formula  symmetry  functional  remark  result
Au5Sb3  Pmm2, No. 25  HSE03  doubtful  density of states within about 0.4 eV of the Fermi level 0.294 states/eV per atom
Fe7Co  Fm-3m, No. 225  DFT (r2SCAN)  -  density of states within about 0.4 eV of the Fermi level 0.925 states/eV per atom; spin polarisation near the Fermi level -73.03 %; largest spin moment on one atom 2.855 μB